Calculated properties

Task: estimate the r2SCAN result for Sr3SeO6 (R-3, #148) (remark: without LO-TO splitting).
Answer: highest-frequency Γ mode without LO–TO splitting 724 cm^-1

Task: estimate the PBEsol result for TaB (tantalum monoboride) (Cmcm, #63) (remark: without LO-TO splitting).
Answer: highest-frequency Γ mode without LO–TO splitting 613 cm^-1

Task: estimate the HSE06+D3 result for RuO4 (C2/c) (at 3 GPa) (remark: without LO-TO splitting).
Answer: highest-frequency Γ mode without LO–TO splitting 1043 cm^-1

Task: estimate the PET-OMat-S (machine-learned potential) result for ordered Sn0.5Si0.125Ge0.375 (R3m, #160) (remark: without LO-TO splitting).
Answer: highest-frequency Γ mode without LO–TO splitting 312 cm^-1

Q: What does PET-OMat-S (machine-learned potential) give for ZnInYLa (F-43m, #216) (remark: without LO-TO splitting)?
A: The highest-frequency Γ mode without LO–TO splitting is 128 cm^-1.

Task: estimate the r2SCAN+D3(BJ) result for HgNa2Cs2P2 (R-3m, #166) (remark: without LO-TO splitting).
Answer: highest-frequency Γ mode without LO–TO splitting 343 cm^-1

Task: estimate the r2SCAN result for GaHg3Sr (I4mm, #107) (-0.75% strain applied along the [100] axis) (remark: without LO-TO splitting).
Answer: highest-frequency Γ mode without LO–TO splitting 173 cm^-1

Task: estimate the PBEsol result for PdSrH6 (R-3m, #166) (remark: without LO-TO splitting).
Answer: highest-frequency Γ mode without LO–TO splitting 1970 cm^-1

Task: estimate the r2SCAN result for BaS3 (barium trisulfide) (Aea2, #41) (remark: without LO-TO splitting).
Answer: highest-frequency Γ mode without LO–TO splitting 477 cm^-1

Q: What does rVV10 give for In3Te4 (R-3m, #166) (uniaxially strained by +1.5% along [1-100], zero transverse strain) (remark: without LO-TO splitting)?
A: The highest-frequency Γ mode without LO–TO splitting is 136 cm^-1.

Q: What does PET-MAD-S 1.6 (machine-learned potential) give for Hf4AsGaN2 (P-6m2) (remark: without LO-TO splitting)?
A: The highest-frequency Γ mode without LO–TO splitting is 501 cm^-1.

Task: estimate the PBEsol result for ordered Mg0.25Cd0.75S (R3m, #160) (ε_biax = -3% in the (10-10) plane) (remark: without LO-TO splitting).
Answer: highest-frequency Γ mode without LO–TO splitting 373 cm^-1

Task: estimate the PBEsol result for PbCs2Br4 (C2/m, #12) (remark: without LO-TO splitting).
Answer: highest-frequency Γ mode without LO–TO splitting 125 cm^-1

Q: What does PBEsol give for ordered Hg0.5Zn0.5S (Pmn21, #31) (remark: without LO-TO splitting)?
A: The highest-frequency Γ mode without LO–TO splitting is 319 cm^-1.

Task: estimate the MACE-MPA-0 (machine-learned potential) result for Y2AgAuTe (P-6m2) (at 3 GPa) (remark: without LO-TO splitting).
Answer: highest-frequency Γ mode without LO–TO splitting 193 cm^-1

Task: estimate the r2SCAN result for Ga2In2As3Sb (P3m1, #156) (remark: without LO-TO splitting).
Answer: highest-frequency Γ mode without LO–TO splitting 250 cm^-1